First-principles data

Compound	Space group	Theory	Result
La7Ta3W4O30	P-1	DFT-r2SCAN	mean Bader charge (La) 2.25 e; mean Bader charge (Ta) 2.96 e; mean Bader charge (W) 3.09 e; mean Bader charge (O) -1.23 e
Ra₂CuWO₆	I4/mmm, #139	DFT-r2SCAN	mean electron effective mass 3.00 electron masses
La₅YBi₆	C2/m, #12	r²SCAN+rVV10	electrons per atom (filled shells, La 5d) 1.9; electrons per atom (filled shells, La 4f) 0.2; band centre from the Fermi level (filled shells, La 4f) -1.19 eV; electrons per atom (filled shells, Y 4d) 1.8; electrons per atom (filled shells, Bi 6s) 1.6; band centre from the Fermi level (filled shells, Bi 6s) -10.30 eV
Sr₃Th₂HfP₆	C2/m, #12	r²SCAN+rVV10	distance to the next valence band 0.00 eV
Na₂Cu₂MnS₄	C2/m, #12	DFT-r2SCAN	states at the Fermi level per eV per atom of its element (Cu 3d) 0.66; states at the Fermi level per eV per atom of its element (Mn 3d) 0.17; states at the Fermi level per eV per atom of its element (S 3p) 0.59
Sc4Ni2GaGe4	C2/m	DFT-r2SCAN	plasma frequency 2.14 eV; rms Fermi velocity 2.88 ×10⁵ m/s; resistivity times mean free path 33.7 ×10⁻¹⁶ Ω m²; lowest plasma frequency 1.53 eV; highest plasma frequency 2.56 eV; resistivity times mean free path along best axis 24.2 ×10⁻¹⁶ Ω m²
RbYZnCl6	P-31c	DFT-HSE06	calculated band gap 5.94 eV
C₈H₉BrF₃NO	P1, #1	r²SCAN+rVV10 shifted to the HSE06 gap	onset of direct absorption at 1 per μm 5.35 eV; calculated onset above band gap 0.08 eV; onset of direct absorption at 10 per μm 5.44 eV; direct absorption at 589 nm 0.00 per μm; efficiency of an ideal solar cell 0.5 μm thick by direct absorption 0.0 %